DFT results

1. the gas-phase reaction MoOF4 + Si(NH2)4 → Mo(OSi(NH2)3)(NH2)F4, second reactant: a molecular model of an amino group; surface modeled: silicon nitride: r²SCAN-D4//ωB97X-D3(BJ) (ωB97X-V for some structures) (remark: not checked against measurements; part of the path wasn't followed, so the barrier may be higher) H(TS) − H(separated reactants) at 298 K on the singlet (S = 0) surface 47.5 kJ/mol